Task: estimate the vdW-DF2 result for LiInO$_2$ [P4/mmm] (under 15 GPa) (remark: without LO-TO splitting).
Answer: maximum zone-center phonon frequency (no LO-TO splitting) 676 1/cm

Q: What does PBE+D3(BJ) give for GaP?
A: The bulk modulus K is 86 GPa.
Experiment gives GaP (F-43m) a bulk modulus of 90 GPa (zincblende, 300 K).